DFT results

Compound & Symmetry & Functional & Elastic tensor component C$_{33}$ [GPa] & Elastic tensor component C$_{44}$ [GPa] & ν$_H$ & Polycrystalline longitudinal sound velocity [km s⁻¹] & S-wave velocity of the polycrystalline material [km s⁻¹] & Debye temperature (elastic) [K] \\
\hline
Ba2AuO2Br & R-3m & PBEsol & 63.82 & 11.54 & 0.363 & 3.229 & 1.499 & 168.3 \\